Calculated properties

Zr3HfSb2As2 [P3m1, no. 156], neutral oxygen at an interstitial site, 32-atom supercell, elemental reference states by hybrid DFT (HSE06) (remark: doubtful: it includes the strain energy of another functional's geometry) -> E_form -1.6 eV
NaTi2O4 [Fd-3m], neutral Na vacancy, 28-atom cell by DFT (r2SCAN) -> average DOS within approximately ±0.4 eV of the Fermi level 0.315 states/eV per atom
blue gold (In2Au), iridium replacing indium, 1 in every 16 substituted by DFT (LDA) (remark: doubtful) -> average DOS within approximately ±0.4 eV of the Fermi level 0.407 states/eV per atom
V2Se3 [P21/m, no. 11] by DFT (PBEsol) -> Debye temperature from elastic constants 371.6 K
VZr2N2 [C2/m, no. 12], (110)-oriented surface, t_film = 8.2 Å by r2SCAN+SOC -> electron work function 2.9 eV
IrRhZn4Si2 [P-6m2], (11-20) surface, 10.1 Å film by DFT (r2SCAN) -> average DOS within approximately ±0.2 eV of the Fermi level 0.295 states/eV per atom
Ba2GaSe [Cmcm], (001) surface, 9.1 Å film by DFT (PBEsol) -> average DOS within approximately ±0.2 eV of the Fermi level 0.528 states/eV per atom
CaAu3Sn3 [P21/m], (010) surface, 9.4 Å film by PET-MAD-S 1.6 (machine-learned potential) -> surface energy σ 0.7 J/m²